At the PET-OMat-S (machine-learned potential) level, the point defect Va_Ti^× in tetragonal Ti-Mo-Co-Al compound TiMoCoAl5 [P4/mmm, tetragonal] (32-atom cell, μi = μi(pure element)) shows a formation energy E_f of 2.47 eV.
At the DFT (PBEsol) level, a (110)-oriented B2 CoFe surface (5.9-Å-thick slab) shows a specific surface energy of 2.70 J m⁻².
At the r2SCAN+D3(BJ)-ATM level, B substituting for C (site 3 of 4) in Sn2Si3C4Ge [Cm] (1 in 12) (remark: doubtful: it includes the strain energy of another functional's geometry) shows a substitution energy E_sub of -0.79 eV.
At the DFT (PBEsol) level, a (100)-oriented orthorhombic Co2NbS2Sb surface [Pmn2_1, orthorhombic] (5.4-Å-thick slab) shows an ionisation energy of 4.52 eV.